* zinc at the coincidence-lattice interface of molybdenum (110) with the tantalum-terminated (0001) face of WC-type TaN, one solute atom per 1.05 nm², matched at 15:14 surface cells, rotated by 0.4°, TaN strained by 1.4% and -0.7%: r2SCAN meta-GGA (remark: not checked against measurements; an idealized interface, with no sites tried inside the TaN; the host has moments that may be an artifact) E_seg,FS (solute, bulk Mo substitutional site to Mo fracture surface, negative if bound) -1.04 eV
* Hf at the coincidence interface of Mo(110) with Ti-terminated TiN(111), one solute atom per 0.98 nm², matched at 14:13 surface cells, rotated by 0.8°, TiN strained by 0.2% and -2.7%: r2SCAN meta-GGA (remark: not checked against measurements; an idealized interface, with no sites tried inside the TiN) E_seg,FS (solute, bulk Mo substitutional site to Mo fracture surface, negative if bound) -0.72 eV